Calculated properties

Within r2SCAN meta-GGA, the Hf₂Ga₃ (111) surface (Fdd2) (Hf termination above Ga and, on the other side, Ga termination above Ga and Hf) is found to have a mean surface energy of 1.84 J/m² and a mean tensile surface stress averaged over directions of 2.2 N/m. the Tb₃Co₁₁B₄ (10-11) surface (P6/mmm) (Co termination above TbCo₃B and, on the other side, TbCo₃B termination above Co) was studied in r2SCAN meta-GGA, where its mean surface energy equals 2.32 J/m² and its mean tensile surface stress averaged over directions equals 1.1 N/m. the BaNb₄O₆ (101) surface (P4/mmm) (half a layer of NbO₂ termination above NbO₂ and BaNb) was studied in r2SCAN meta-GGA, where its mean surface energy equals 1.87 J/m² and its mean tensile surface stress averaged over directions equals 1.4 N/m. Within r2SCAN meta-GGA, the (110) surface of Sc6Pd7Al16 (Fm-3m) (ending in Sc2Pd3Al8 over 2 Al and, on the other side, ending in 2 Al over 2 Sc) is found to have a mean surface energy of 1.46 J/m² and a mean tensile surface stress averaged over directions of 1.9 N/m. the HfTi₂Ni₄Sb₄ (101) surface (I-42m) (Sb termination above Ni and, on the other side, Ni termination above TiSb) was studied in r2SCAN meta-GGA, where its mean surface energy equals 1.62 J/m² and its mean tensile surface stress averaged over directions equals 1.1 N/m. Within r2SCAN meta-GGA, the Sr₃Cr₂O₈ (10-11) surface (R-3m) (Sr termination above O and, on the other side, Sr termination above Sr and O) is found to have a mean surface energy of 0.70 J/m² and a mean tensile surface stress averaged over directions of 0.1 N/m. the LaZn₂ (101) surface (Imma) (half a layer of Zn termination above La and, on the other side, half a layer of Zn termination above 2 Zn) was studied in r2SCAN meta-GGA, where its mean surface energy equals 1.18 J/m² and its mean tensile surface stress averaged over directions equals 0.3 N/m. Within r2SCAN meta-GGA, the (0001) surface of PrNi5 (P6/mmm) (ending in PrNi2 over 3 Ni and, on the other side, ending in 3 Ni over PrNi2) is found to have a mean surface energy of 2.07 J/m² and a mean tensile surface stress averaged over directions of 1.6 N/m. Within r2SCAN meta-GGA, the Co₂Ni₇ (10-10) surface (P-31m) (3 Ni termination above CoNi₂ and, on the other side, CoNi₂ termination above CoNi₂) is found to have a mean surface energy of 2.56 J/m² and a mean tensile surface stress averaged over directions of 1.8 N/m. the NiGe₂ (100) surface (Cmce) (half a layer of Ni termination above 2 Ge) was studied in r2SCAN meta-GGA, where its mean surface energy equals 1.13 J/m² and its mean tensile surface stress averaged over directions equals 1.1 N/m. Within r2SCAN meta-GGA, the (001) surface of SrAuZn3 (I4mm) (ending in Zn over 2 Zn and, on the other side, ending in Sr over Au) is found to have a mean surface energy of 0.97 J/m² and a mean tensile surface stress averaged over directions of 0.5 N/m. the Co₃Ga₂Al (100) surface (P4/mmm) (3 Co termination above Ga₂Al and, on the other side, Ga₂Al termination above 3 Co) was studied in r2SCAN meta-GGA, where its mean surface energy equals 2.41 J/m² and its mean tensile surface stress averaged over directions equals 2.6 N/m. the chalcopyrite AgInSe₂ (101) surface (Ag termination above Se and Ag and, on the other side, Se termination above In, Se and In) was studied in r2SCAN+rVV10, where its mean surface energy equals 0.46 J/m² and its mean tensile surface stress averaged over directions equals 0.2 N/m. the Y₃NiAl₃Ge₂ (0001) surface (P-62m) (Al₃Ge₂ termination above Y₃Ni and, on the other side, Y₃Ni termination above Al₃Ge₂) was studied in r2SCAN meta-GGA, where its mean surface energy equals 1.78 J/m² and its mean tensile surface stress averaged over directions equals 2.3 N/m. the Nb₉Ni₄Ge (110) surface (I4/mcm) (2 Nb termination above Ni, 2 Nb and 2 Nb and, on the other side, 2 Nb termination above Ni₂Ge₂) was studied in r2SCAN meta-GGA, where its mean surface energy equals 2.47 J/m² and its mean tensile surface stress averaged over directions equals 2.7 N/m. the anti-Th3P4-type Tb₄Bi₃ (211) surface (Tb termination above Tb and Bi and, on the other side, Tb termination above Bi) was studied in r2SCAN+rVV10, where its mean surface energy equals 1.11 J/m² and its mean tensile surface stress averaged over directions equals 0.4 N/m.